DFT results

formula  symmetry  theory  E_f [eV/atom]
Pd4Au4Ag  I4/mmm  r2SCAN meta-GGA  -0.10